Calculated properties

Compound & System & Functional & Remark & Result \\
\hline
SiCH₃/CoSi₂(111) (Si-terminated, Si precoverage 16.1 nm⁻²) & 1.12 nm² surface supercell & RPBE//rev-vdW-DF2 & the same calculation in rev-vdW-DF2 missed its lab check on clean surfaces & ΔE_f (vs. CH₄(g), SiH₄(g), H₂(g)) 0.59 eV; shift in adsorption energy vs. the clean surface (positive if weaker) 0.82 eV \\
chlorine incorporated in place of oxygen in an amorphous In-Ga-O network (In-to-Ga ratio of 3 to 1) & site: O, original coordination: 2 Ga (1.84, 1.88 Å) + 1 In (2.18 Å), Fermi level: CBM, reference states: ½Cl₂ and ½O₂ & HSE06 & a learned potential made the glass; not checked against measurements; one site in one model & E_f (q = +1) 2.25 eV \\
MoO adsorbed on the Mo(110) surface precovered with 7.1 × 10^14 C atoms/cm² & 1.12 nm² surface supercell & r²SCAN+rVV10//rev-vdW-DF2 & the same calculation in rev-vdW-DF2 missed its lab check on clean surfaces; the surface itself rearranges; the layer rearranges into a higher form than its reference, and a lower one may exist; the layer has a lower arrangement that the search missed; the search may have missed a lower arrangement of the layer; may include a further rebuilding of the surface & energy of formation from Mo(s), H₂O(g) and H₂(g) -2.13 eV; shift in adsorption energy vs. the clean surface (positive if weaker) -1.85 eV \\
Al(CH3)F adsorbed on Rh(111) & - & optB88-vdW//rev-vdW-DF2 & the same calculation in rev-vdW-DF2 missed its lab check; some starts fell apart, so it may be short-lived & ΔE_f [Al(s), CH₄(g), HF(g), H₂(g) reference] -2.75 eV \\
Ru(0001) with adsorbed CCCCC & - & r²SCAN+rVV10//rev-vdW-DF2 & the same calculation in rev-vdW-DF2 missed its lab check & formation energy ΔE_f with respect to gaseous CH₄ and H₂ 8.11 eV \\
nitrogen-on-oxygen substitutional defect in InGaZnO₄ (amorphous, 3 K/ps cooling) & O site, bond lengths before defect formation: 1.87 Å to Ga, 2.06 Å to Zn, 2.12 Å to In, ε_F at CBM, vs. ½N₂ and ½O₂ & HISS & a learned potential made the glass; not checked against measurements, and a related check on crystals missed; a single hole may be bound too weakly; one site in one model & E_f (q = 0) 4.59 eV \\
Co(0001) with adsorbed CH₃N(CH)CH₂CN(CH₃)CH₃ & - & r²SCAN+rVV10//rev-vdW-DF2 & the same calculation in rev-vdW-DF2 missed its lab check & ΔE_f (vs. CH₄(g), NH₃(g), H₂(g)) 6.79 eV \\
Si vacancy near the interface of HfO2/SiO2 on Si0.75Ge0.25(001) strained to Si & 1.7 Å into the Si0.75Ge0.25 from interface 1, the upper (001) face of Si0.75Ge0.25 against SiO2, at a site bonded to 1 Ge + 3 Si, Fermi level at the VBM of Si0.75Ge0.25, against Si & HSE06 & one site in one model; includes a wider rearrangement of the stack; not checked against measurements & E_f (q = -1) 3.68 eV \\